[r2SCAN] PdSn4 (space group Ccce), +1% uniaxial strain along [100]: strain energy = 0.740 meV atom⁻¹, uniaxial stress (tension positive) = 0.867 GPa
[SevenNet-l3i5 (machine-learned potential)] TiMnV4Mo2 (space group Pmmn), -1.6% biaxial strain in the (001) plane: strain energy = 4.952 meV atom⁻¹, average of the two in-plane principal stresses (tension taken as positive) = -3.401 GPa
[r2SCAN] LaO4Y2 (space group Cmcm), -1.5% biaxial strain in the (001) plane: strain energy = 5.836 meV atom⁻¹, average of the two in-plane principal stresses (tension taken as positive) = -4.204 GPa
[PBEsol] Cs2F5KOSn (space group I4mm), -2.4% uniaxial strain along [110], other dimensions held: strain energy = 2.872 meV atom⁻¹, uniaxial stress (tension positive) = -1.955 GPa
[PBEsol] Ag4Sc5Zn (space group P4/mmm), -4.5% uniaxial strain along [110], other dimensions held (remark: doubtful): strain energy = 19.08 meV atom⁻¹
[PET-OMat-S+D3(BJ) (machine-learned potential)] C4H9N (space group P2_1/c), +2.25% shear strain between [100] and [010]: strain energy = 0.294 meV atom⁻¹, stress in shear = 0.135 GPa
[r2SCAN] chalcopyrite CuInSe2, +1.8% shear strain between [001] and [100]: strain energy = 0.815 meV atom⁻¹, stress in shear = 0.595 GPa
[LDA] Br3I3K2S (space group Fmm2), +0.8% biaxial strain in the (001) plane: strain energy = 0.380 meV atom⁻¹, average of the two in-plane principal stresses (tension taken as positive) = 0.239 GPa
[PET-OMAD-S (machine-learned potential)] alpha-cristobalite GeO2 (space group P41212), -2% uniaxial strain along [100]: strain energy = 0.765 meV atom⁻¹, uniaxial stress (tension positive) = -0.852 GPa
[rev-vdW-DF2] β-As2Te3 (space group R-3m), +2.25% biaxial strain in the (0001) plane: strain energy = 6.551 meV atom⁻¹, average of the two in-plane principal stresses (tension taken as positive) = 1.627 GPa
[PET-OMat-S (machine-learned potential)] PdY3Zn2 (space group P4/mmm), -1.2% uniaxial strain along [001]: strain energy = 0.702 meV atom⁻¹, uniaxial stress (tension positive) = -0.857 GPa
[r²SCAN+D3(BJ)] SnPt3S3Se5 (space group Pm), +2% biaxial strain in the (001) plane, other dimensions held: strain energy = 10.74 meV atom⁻¹, average of the two in-plane principal stresses (tension taken as positive) = 3.891 GPa
[SevenNet-l3i5 (machine-learned potential)] Cd3Dy (space group I4/mmm), +2.4% uniaxial strain along [110] (remark: doubtful): strain energy = 0.371 meV atom⁻¹, uniaxial stress (tension positive) = 0.196 GPa
[r²SCAN+D3(BJ)] Ga7AlTeSe7 (space group P3m1), -0.5% uniaxial strain along [1-100]: strain energy = 0.205 meV atom⁻¹, uniaxial stress (tension positive) = -0.468 GPa
[PBEsol] KMgBiI6 (space group P312), +1.5% biaxial strain in the (0001) plane, other dimensions held: strain energy = 2.096 meV atom⁻¹, average of the two in-plane principal stresses (tension taken as positive) = 0.514 GPa
[PET-OMat-S (machine-learned potential)] IrSi (space group P2_1/c), -1.2% biaxial strain in the (001) plane: strain energy = 3.939 meV atom⁻¹, average of the two in-plane principal stresses (tension taken as positive) = -3.676 GPa
[PET-MAD-S 1.6 (machine-learned potential)] cubic Laves phase Co2Nb, -3.6% uniaxial strain along [111]: strain energy = 17.13 meV atom⁻¹, uniaxial stress (tension positive) = -12.84 GPa
[MACE-MPA-0 (machine-learned potential)] FeGeNi6 (space group P4/mmm), +1.6% uniaxial strain along [001], other dimensions held: strain energy = 2.239 meV atom⁻¹, uniaxial stress (tension positive) = 3.891 GPa
[PBEsol] CeP4Rh4Y3 (space group C2), +1% biaxial strain in the (001) plane: strain energy = 2.449 meV atom⁻¹, average of the two in-plane principal stresses (tension taken as positive) = 2.178 GPa
[r2SCAN] YAuOS (space group Cmme), +1% biaxial strain in the (001) plane: strain energy = 1.648 meV atom⁻¹, average of the two in-plane principal stresses (tension taken as positive) = 1.570 GPa
[MACE-MPA-0+D3(BJ) (machine-learned potential)] AgAs2La2O (space group C2/m), +1.6% uniaxial strain along [001]: strain energy = 1.125 meV atom⁻¹, uniaxial stress (tension positive) = 1.053 GPa
[r2SCAN] SrMg3PbN4 (space group Cm), +3% uniaxial strain along [001], other dimensions held: strain energy = 6.255 meV atom⁻¹, uniaxial stress (tension positive) = 4.654 GPa
[rev-vdW-DF2] CS2 (space group Pa-3), -0.8% biaxial strain in the (001) plane: strain energy = 0.152 meV atom⁻¹, average of the two in-plane principal stresses (tension taken as positive) = -0.065 GPa
[r2SCAN] Al5As6In2Sb (space group R3m), +1.5% uniaxial strain along [1-100]: strain energy = 1.722 meV atom⁻¹, uniaxial stress (tension positive) = 1.471 GPa
[r²SCAN+D3(BJ)] Mg2Ga2S5 (space group P-3m1), +2% biaxial strain in the (0001) plane, other dimensions held: strain energy = 7.663 meV atom⁻¹, average of the two in-plane principal stresses (tension taken as positive) = 3.107 GPa
[MEAM (force field)] 4H-Ag, +1% uniaxial strain along [11-20]: strain energy = 0.469 meV atom⁻¹, uniaxial stress (tension positive) = 0.866 GPa
[MACE-MPA-0 (machine-learned potential)] monoclinic Ba2BiO6Ta, -1.5% biaxial strain in the (010) plane: strain energy = 5.399 meV atom⁻¹, average of the two in-plane principal stresses (tension taken as positive) = -3.608 GPa
[rev-vdW-DF2] Al2NP (space group R3m), +1.6% biaxial strain in the (10-10) plane, other dimensions held: strain energy = 6.697 meV atom⁻¹, average of the two in-plane principal stresses (tension taken as positive) = 4.379 GPa
[CHGNet 0.3.0 (machine-learned potential)] Mg2Zr2Mn (space group I4/mmm), -3% uniaxial strain along [110], other dimensions held: strain energy = 5.061 meV atom⁻¹, uniaxial stress (tension positive) = -2.393 GPa
[r2SCAN] Cu2HfSSe2 (space group C2/m), -2.4% uniaxial strain along [010]: strain energy = 3.900 meV atom⁻¹, uniaxial stress (tension positive) = -2.531 GPa
[SevenNet-0 (machine-learned potential)] V6Cu3Ag (space group Amm2), -1% biaxial strain in the (100) plane (remark: doubtful: it relaxed to a cell whose proportions differ from the given one's by over 8%): strain energy = 1.997 meV atom⁻¹, average of the two in-plane principal stresses (tension taken as positive) = -2.409 GPa
[PBEsol] Cd3Hg2SSe4 (space group R3m), -1% uniaxial strain along [0001]: strain energy = 0.574 meV atom⁻¹, uniaxial stress (tension positive) = -0.591 GPa